DFT results

HfN (Fm-3m), Si migration by the vacancy mechanism, on Hf's site, paired with a vacancy of Hf
functional: HSE06 on r2SCAN geometries
remark: not checked against measurements; a hybrid on so coarse a k-mesh is unreliable in a metal; activation energies built on it missed their lab check
barrier to long-range 3D migration: 4.13 eV

alpha-Ge, interstitial gallium (Ga_i) diffusion, path: the lowest for long-range travel, charge +1
functional: DFT (PBEsol)
migration barrier: 1.07 eV

aluminum vacancy defect on the (201) surface (Al termination) of C2/m-structured Al8Mo3, lowest-energy (1×1) reconstruction found, cell with β = 101°
functional: RPBE
remark: the same calculation in r2SCAN missed its lab check on pure metals' adatoms; its lowest form is 3 × Al vacancy plus 2 × Al adatom; a lower form of the defect may exist; may depend on the cell's size; this form of the face wouldn't be stable in equilibrium
migration barrier across [0-10]: 1.37 eV
transition-state energy relative to the unreconstructed defect for migration perpendicular to [0-10]: 1.08 eV

wurtzite GaN (P63mc), Ca migration by the vacancy mechanism, path: the lowest for long-range travel within one plane, on Ga's site, paired with a vacancy of Ga, charge -4
functional: r2SCAN meta-GGA
remark: the pair may not be bound; not checked against measurements
migration barrier: 2.17 eV

Al adatom on Al2Ca(311) (C15 phase, Ca-terminated), without reconstruction, thermodynamically most stable termination
functional: RPBE
remark: the same calculation in r2SCAN missed its lab check on pure metals' adatoms; this ideal face wouldn't be stable in equilibrium
E_m (∥ [0-11]): 0.71 eV

MoP (P-6m2, No. 187), interstitial ruthenium (Ru_i) diffusion
functional: RPBE on r2SCAN geometries
remark: not checked against measurements
activation energy for migration within the (001) plane: 1.45 eV
barrier to long-range 3D migration: 1.63 eV
dissolution energy of Ru at the rate-limiting saddle point (reference: bulk ruthenium): 6.72 eV

single scandium adatom on the scandium-terminated (111) face of CsCl-structured ScAl, without reconstruction, thermodynamically most stable termination
functional: RPBE
remark: the same calculation in r2SCAN missed its lab check on pure metals' adatoms; this ideal face wouldn't be stable in equilibrium
migration barrier: 0.83 eV
activation energy for diffusion (formation + migration), stoichiometric crystal at 300 °C: 1.61 eV

NbN (P-6m2, No. 187), vacancy-assisted copper migration, substitutional on the N site, paired with V_N
functional: HSE06 on r2SCAN geometries
remark: not checked against measurements; a hybrid on so coarse a k-mesh is unreliable in a metal; activation energies built on it missed their lab check
activation energy for migration within the (001) plane: 2.93 eV

VSi2 (P6_222, No. 180), vanadium vacancy defect
functional: RPBE
remark: the same calculation in r2SCAN missed its lab check on diffusion in compounds; a lower path may exist; uses lower magnetic states in which it wasn't relaxed
in-plane migration energy E_m (⊥ c): 4.51 eV
E_a for diffusion in the a–b plane, formation energy included, stoichiometric material at 300 °C: 6.42 eV
migration barrier along c: 4.51 eV
Q∥c (formation plus migration), stoichiometric crystal at 300 °C: 6.42 eV

diffusion of the interstitial N along the Σ3 (112)[1-10] symmetric tilt grain boundary in CsCl-type NiAl
functional: RPBE
remark: not checked against measurements
activation energy for migration along [1-10]: 0.59 eV
activation energy for migration along [11-1]: 1.10 eV
migration barrier along the easiest direction, referenced to bulk: 0.18 eV
migration barrier in the easiest direction minus the bulk's, plus the segregation energy: -0.43 eV

Hf surface vacancy on Hf/Si-terminated C49-HfSi2(001), ideal truncation of the bulk crystal
functional: RPBE
remark: the same calculation in r2SCAN missed its lab check on pure metals' adatoms; its lowest form is Si vacancy plus Si on Hf's site; a lower path may exist; this ideal face wouldn't be stable in equilibrium
E_m (∥ [100]): 2.04 eV
activation energy for diffusion along [100] (formation + migration), stoichiometric crystal at 300 °C: 2.55 eV
transition-state energy above the lowest-lying metastable state on the migration path along [100]: 2.02 eV
energy difference ΔE (saddle point minus unreconstructed defect) for the [100] migration path: 1.95 eV

diffusion of the interstitial Cu in bulk rock-salt TiN
functional: RPBE
remark: not checked against measurements
migration energy: 1.08 eV